1. O_i defect in a TiN(001)/a-HfO$_{2}$/TiN(001) capacitor stack with an added O areal density of 5.2 nm⁻², 1.5 Å from the outermost atomic plane of the electrode at interface 1, 8.6×10¹³ cm⁻²: DFT (PBEsol) (remark: one site in one model; includes another atom's leaving its site; includes a wider rearrangement of the stack; not checked against measurements) defect formation energy at the electrode Fermi level, referenced to O$_{2}$ molecules -1.51 eV